Simulation summary

Hf2MoO6 (P-1), V substituting for Mo, 1 in 4 | r²SCAN | calculated widest gap near the Fermi level: 1.295 eV | calculated gap between filled and empty levels: 0.000 eV
Hg2Zn5S6Se (Cm, No. 8), N_S center (site 1 of 6), dopant: N, 8.33% | r2SCAN+D3(BJ)-ATM | calculated widest gap near the Fermi level: 1.273 eV | calculated gap between filled and empty levels: 0.000 eV